Formula	Space group	Case	Theory	Remark	Result
[Cd(H3SiO4)(OH)(H2O)4] species in an aqueous medium	-	distorted octahedral, singlet, ligand bound by 1 O, protonated at O ×3; ligand, in any protonation state: silicate	ωB97M-V/SMD//B3LYP-D4 with no outer waters	-	HOMO energy -10.029 eV; LUMO energy level (E_LUMO, potentially a diffuse state) 0.361 eV; solvation energy from a continuum solvent model -236.9 kJ/mol; dipole moment μ 18.31 D
pristine Ta-terminated θ-TaN (0001) surface	-	ordered monolayer of the amine C6H7N (R-NH2 → RNH2*, R = phenyl), 3.36 molecules per nm², 1 per cell	r2SCAN+rVV10 on rev-vdW-DF2 geometries	this kind of calculation missed its lab check; such changes were mostly too negative; a ring has leant over, and binds through its carbons	coating-induced work function change -2.84 eV
c-boron nitride	-	Fe at an interstitial site, charge +1, 1 unpaired electron, no free-carrier scattering	r2SCAN + T-matrix and Boltzmann transport	this method missed its lab check on dopants that give free carriers; the defect's scattering is probably a little low; leaves out scattering by the defect's spin or reorientation; rough, as an atom is too loosely held to be harmonic	lattice thermal conductivity κL (300 K, 1e17 defects/cm³) 805 W m-1 K-1; phononic thermal conductivity at room temperature with 1 × 10¹⁸ defects per cubic centimeter 735 W m-1 K-1; κL at room temperature with 1 × 10¹⁹ defects/cm³ 474 W m-1 K-1; kph (300 K, defect conc. 1e20 cm⁻³) 146 W m-1 K-1
Ga-Zn-O in the amorphous phase (Ga:Zn at. ratio 2:1)	-	O atom (neighbours Ga at 1.87 Å (which has 4 O), Ga at 1.90 Å (5 O), Ga at 1.91 Å (3 O); 4.31 Å from the defect) at an O vacancy holding one H (charge 0; as H on metal; the missing O was bonded to 2 Ga and 2 Zn; nearest metals Zn at 1.9 Å, Ga at 2.0 Å, Zn at 2.4 Å, Ga at 2.4 Å and Zn at 3.4 Å)	HSE06 on r2SCAN geometries	a learned potential made the glass; it may ionize in a larger cell; this form is never the stable one in HSE06	atomic s spin population ρs in the PAW sphere 0.014 electrons; p-electron spin moment of the atom within its PAW sphere 0.069 electrons
reaction in water in which H2O2, acting with the F⁻ anion, oxidizes the Ge–Si bond of GeH2(OH)-SiH3 (a molecular model of SiGe)	-	3 further explicit waters, etchant at 1 mol/L, its parts already together, multistep oxidation	ωB97M-V/SMD//B3LYP-D4	this method missed its lab check	free energy of the pre-reaction complex with respect to the isolated reactants at 25 °C 11.2 kJ/mol; Gibbs free energy of the first transition state (Si-O bond formation and 2 H transfers) relative to the separated reactants at 25 °C 71.0 kJ/mol; Gibbs free energy of the intermediate (bond intact) relative to the separated reactants at 25 °C 58.8 kJ/mol; Gibbs energy of the second transition state relative to the separated reactants (Ge-O forms, Ge-Si breaks and O-O breaks, 25 °C) 81.7 kJ/mol; Gibbs free energy of the product complex relative to the separated reactants at 25 °C -431.6 kJ/mol
bare MgO(100)	-	band of the antisymmetric N-C stretch of CH3 bonded to N (one mode per cell) at the reacting site after the step SiMe3(NMe2) → SiMe3* + NMe2*, 1.4 nm² cell	HSE06-D3(BJ)	not checked against measurements; the product may have lower forms	infrared intensity I⊥ (per cell, field perpendicular to the surface plane) 0.0 km/mol
Si3Ge (P-4m2) with Se on 6.25% of the Ge sites (7.5×10²⁰ cm⁻³)	-	ordered alloy, periodic array of neutral dopants, at the undoped r2SCAN lattice, no spin-orbit coupling	TASK on r2SCAN geometries	not checked against measurements; its carriers are neither clearly free nor bound; the conduction band edge is ill-defined	shift with doping of the lowest-lying state of the split conduction band minimum (CBM) -0.407 eV; spectral weight of the lowest sublevel of the split CBM 73 %; dopant-induced shift of the second-lowest CBM sublevel 0.280 eV; unfolded spectral weight of the second-lowest component of the split conduction band minimum 19 %
gallium arsenide	-	complex of a vacancy on the As sublattice and a B-on-Ga substitution, charge 0, spin 1/2, about Cs symmetry, nucleus: Ga with 4 As at 2.45 to 2.47 Å, 3.63 Å from the atom with the most spin, mean of 3 alike	PBEsol on HSE06 geometries	this charge is never the stable one	net unpaired spin inside the atomic Voronoi polyhedron 0.037 electrons
gas-phase reaction Zr(NMe2)3(Me-amd) → Zr(NMe2)3 + Me-amd	-	Me-amd: N,N'-dimethylacetamidinato	a collision-limit estimate on CCSD(T)//PBE0-D3(BJ)	not checked against measurements; the program warned about an electronic state	upper bound on log10(k∞/s⁻¹) at 200 °C -29.9; upper bound on log10(k∞/s⁻¹) at 300 °C -21.2; upper bound on log10(k∞/s⁻¹) at 400 °C -15.1
sinoite (disilicon dinitride oxide)	-	Sc-on-Si substitution, charge +1, spin 1, about C1 symmetry, nucleus: N with 2 Si at 1.73 Å and 1 Sc at 2.08 Å, 3.0 Å from the atom with the most spin	PBEsol on HSE06 geometries	-	isotropic ¹⁴N hfcc 4.68 MHz; ¹⁴N anisotropic hyperfine constant b (A∥ = a + 2b) 10.2 MHz; ¹⁴N nuclear quadrupole coupling constant 2.85 MHz; net unpaired spin inside the atomic Voronoi polyhedron 0.450 electrons
an extra Y atom in amorphous W2N	-	relaxed from the largest voids, mean over sites	PBEsol on r2SCAN geometries	the same calculation in r2SCAN missed its lab check; a learned potential made the glass; a lower path may be missing; an estimate, as the glass settled further at some sites; single hops understate the barrier to diffusion	E_sol at the TS of the minimum-barrier hop (vs. bulk Y) 0.77 eV
4H-SiC	P63mc	C on Si's site next to Cl on C's site, on the hexagonal site of C and the quasi-cubic site of Si, net spin 1 μB at charge 0 and 0 μB at charge -1	HSE06	the same atoms are lower as another defect; depends on the cell's size; such barriers missed their lab check, and real ones can be far lower	classical electron trapping barrier from configuration-coordinate potential energy curves, defect charge 0 before capture 0.03 eV; Eb (Marcus), electron capture, q = 0 0.04 eV
Mo	Im-3m	ordered alloy with Ti on 1 of 16 Mo sites, neutral Mo15Ti cell of symmetry Pm-3m, in tension along [100], other stresses relaxed	r2SCAN	-	σ_true at 15% tensile strain 31.4 GPa; σ_true at 17.5% tensile strain 30.7 GPa
Ta solute at the Σ7(321)[-111] STGB of fcc Cu	-	substituting for Cu 3.0 Å from the boundary plane, one solute atom per 0.96 nm²	r2SCAN	this method missed its lab check	dopant or impurity segregation energy, bulk Cu substitutional site as zero (negative if trapped) -0.39 eV
gas-phase abstraction Ti(CH3CH(CH3)O)4 + H → Ti(CH3CH(CH2)O)(CH3CH(CH3)O)3 + H2	-	-	ωB97M-V//ωB97X-D3(BJ)	this method missed its lab check on transition metals' reaction enthalpies	heat of reaction ΔH at 298 K -1.6 kJ/mol; molar Gibbs energy change on reaction at 100 °C and a pressure of 1 bar -11.0 kJ/mol; molar Gibbs energy change on reaction at 200 °C and a pressure of 1 bar -13.9 kJ/mol; molar Gibbs energy change on reaction at 300 °C and a pressure of 1 bar -17.1 kJ/mol; molar Gibbs energy change on reaction at 400 °C and a pressure of 1 bar -20.3 kJ/mol
CH3OH* → CH3O* + H* on Cp-precovered Ru(10-15) (1.8 Cp/nm²)	-	1.69 nm² cell	r2SCAN+rVV10//rev-vdW-DF2	the same calculation in rev-vdW-DF2 missed its lab check on clean surfaces' barriers	reaction barrier measured from the adsorbed reactant 0.60 eV; Ea of the reverse step, with the products adsorbed apart as the reference 1.64 eV
BSG (Si30B8O72, B:Si = 4:15)	-	reaction Si-O + HCl → Si-Cl + H-O of one molecule with one Si-O bond, at one 1.62 Å bond picked for a low transition state, with the attacked Si bonded to 4 O, and the leaving O to 2 Si at an angle of 127° to the bond	r2SCAN+rVV10	the glass is a bond-switching model; rough, as the saddle's unstable mode wasn't resolved	ΔZPE‡ relative to the separated gas molecule and glass host 0.08 eV
(101) surface of α-cristobalite SiO2 with 4.9 Q³ silanols/nm²	-	band of the O-H stretch of OH bonded to Hf (the highest in wavenumber of 3 such; one mode per cell) at the reacting site before the step Hf-O-H* + Hf(NMe2)4 → Hf-O-Hf(NMe2)3* + HNMe2 (earlier: HfCl4 binds at O-H and loses Cl as HCl, then H2O replaces the grafted group's Cl with OH, releasing HCl (three times)), 1.6 nm² cell	r2SCAN+rVV10	not checked against measurements	infrared intensity I⊥ (per cell, field perpendicular to the surface plane) 100 km/mol
AlN(10-10) surface terminated by one OH per top-layer Al and one H per top-layer N	-	reaction O-H* + SiH3(NiPr2) → O-SiH3* + HNiPr2 (first ligand exchange), 0.93 nm² cell	r2SCAN+rVV10	-	zero-point energy correction to the adsorption energy before reaction 0.01 eV; change in zero-point energy from the separated reactants to the separated products 0.04 eV
Si(100)-(2×1), with one OH and one H on each dimer, and every OH on the same side of the row	-	band of the bend of SiH bonded to three Si (4 modes per cell) at the reacting site after the step O-H* + O-MoO2Cl* → (O)2MoO2* + HCl (earlier: MoO2Cl2 binds at O-H and loses Cl as HCl), 1.2 nm² cell	r2SCAN+rVV10	not checked against measurements; the product may have lower forms	infrared intensity I⊥ (per cell, field perpendicular to the surface plane) 0.6 km/mol
HZO	P21	Au at an interstitial site, an ordered alloy	G0W0 from r2SCAN + r2SCAN relaxation energies	a lower state may be missing; spin-orbit coupling matters here, and is left out; less sure for a partly filled d or f shell; the carriers may be the host's own; an unsure finite-size correction; a charge may not be stable; the host's gap may be too narrow; not converged with the cell's size; not checked against measurements	transition level (4+/3+) above Ev 0.02 eV
bulk InP (F-43m) in which 1.56% of the phosphorus sites are occupied by nitrogen (impurity density 3.1×10²⁰ cm⁻³)	-	periodic array of neutral dopants, at the undoped r2SCAN+rVV10 lattice, no spin-orbit coupling	LAK on r2SCAN geometries	not checked against measurements	VBM shift upon doping, with host-core alignment -0.010 eV; Bloch spectral weight of the VB edge 98 %; N character of the VBM 0.6 %; EC(doped) − EC(undoped) with the host cores aligned -0.360 eV; Bloch character retained by the conduction band edge 57 %; N-projected weight of the conduction-band edge 5.0 %
SiH3N(CH3)2 on the Ni/Si-terminated (111) surface of NiSi at an initial Cl coverage of 6.9 atoms nm⁻²	-	1.16 nm² cell	rev-vdW-DF2	-	net Bader charge of the adsorbate 0.22 e; adsorption-induced work function change -0.84 eV; upper end of the adsorbate's harmonic vibrational spectrum 3024 cm-1
iridium oxide	P42/mnm	Mn-on-O substitution, rich limits set by the pure elements or spontaneous vacancies, ignoring other compounds	optB86b-vdW on r2SCAN geometries	not checked against measurements	solution energy of Mn under Ir-rich conditions, relative to bulk Mn 2.87 eV; solution energy of Mn under O-rich conditions, relative to bulk Mn 4.29 eV
polar Pca2_1 Hf0.5Zr0.5O2(001) slab between the N faces of two ZrN(111) electrodes shorted together	-	8 cation planes thick, ordered alloy, rock-salt ZrN strained to fit the film, abrupt single-domain model, polarization counted from cubic fluorite, at the interface that the polarization points away from	r2SCAN+rVV10	not checked against measurements; the electrode is strained by up to 6.7%; an electrode reconstructed; the film reconstructed here	height of the first electrode layer above the film's outermost cations 3.67 Å; buckling Δz of the first electrode plane 2.16 Å; total Bader charge in the interface-side half of the electrode slab 3.28 e/nm²; mean Bader charge q_Bader of the film's outermost O -1.36 e; furthest extent of the film's oxygen beyond its last cation layer towards the electrode 1.34 Å
surface reaction NH3* + Br* → NH2* + HBr* on an Si/Ti-terminated C54-TiSi2(131) slab in the a < b < c axis setting	-	-	harmonic transition-state theory on rev-vdW-DF2	this method missed its lab check on barriers	log10 of the site-normalized forward rate constant in s⁻¹ at unit coverages, 200 °C -10.0; log10 of the site-normalized forward rate constant in s⁻¹ at unit coverages, 300 °C -6.2; log10 of the site-normalized forward rate constant in s⁻¹ at unit coverages, 400 °C -3.6; log10 of the reverse reaction rate per site in s⁻¹ at unit coverages and 300 °C 8.9
F- and NH-terminated amorphous Si3N4 (4.3 and 4.3 per nm², respectively)	-	surface Si atom (bonded to 4 N, and to N of the adsorbate; 1.5 Å below the adsorbate-free surface's top heavy atom) beside intact adsorbed aniline, coverage 0.86 per nm²	r2SCAN ΔSCF on r2SCAN+rVV10 geometries	its lab check passed, but had no case like this; one small patch, and a learned potential made the glass; the surface is metastable, as it has a lower form	Si 2p3/2 binding energy (referenced to the vacuum level of the adsorbate-free surface, calibrated to one measured line) 107.02 eV; binding energy offset of the silicon 2p3/2 photoemission peak from the substrate's own peak 0.00 eV; initial-state Si 2p3/2 chemical shift referenced to the substrate signal 0.06 eV; core-hole screening contribution to the Si 2p3/2 BE shift relative to the substrate signal -0.06 eV
Al3Ni2	P-3m1	vacancy-mediated migration of Ti, on Al's site, paired with a vacancy of Al	PBEsol on r2SCAN geometries	the same calculation in r2SCAN missed its lab check; an upper bound	Q at fixed vacancy concentration 0.53 eV
loss of one N atom from adsorbed NH2N to the Rh(100) surface, leaving NH2* and N*	-	-	optB88-vdW//rev-vdW-DF2	the same calculation in rev-vdW-DF2 missed its lab check	reaction barrier measured from the adsorbed reactant 0.59 eV
t-phase Hf0.5Zr0.5O2 (P42/nmc) with 6.25% Ca (cation-site basis) and 3.12% compensating O vacancies (O-site basis)	-	clamped to the polar phase's (001) plane at 0% biaxial strain, in its own lowest orientation, one quasi-random Hf15Zr15Ca2O62 cell	HSE06 on r2SCAN+rVV10 geometries	the same calculation in r2SCAN+rVV10 missed its lab check; the tetragonal cell is distorted, and is tetragonal only on average	relative energy (polar Pca2_1 film = 0) -4.5 meV per formula unit
AlOs	Pm-3m	vacancy-mediated migration of Sn, on Os's site, paired with a vacancy of Os, rich limits set by the pure elements or spontaneous vacancies, ignoring other compounds	PBEsol on r2SCAN geometries	the same calculation in r2SCAN missed its lab check; an upper bound; diffusion in real samples may be far faster	Os-rich activation energy for diffusion via equilibrium vacancies 4.34 eV; Al-rich activation energy for diffusion via equilibrium vacancies 3.64 eV
interstitial H at the coincidence interface of Si-terminated NiSi2(111) with O-terminated α-quartz SiO2(0001)	-	one solute atom per 0.88 nm², matched at 7:4 surface cells, rotated by 19.1°, SiO2 strained by 2.4% and 2.4%	RPBE	the same calculation in r2SCAN missed its lab check; an idealized interface, with no sites tried inside the SiO2; the partner has distorted; the conductor would break within itself first; the bare oxygen-rich face may have a lower form	change in Griffith work of interfacial separation per solute atom (Rice-Wang, negative if embrittling), solute on the NiSi2 fracture surface -0.31 eV